Simulation summary

compound; theory; formation energy from the elements [eV per atom]
cubic Laves phase TiCo₂; PBE; -0.31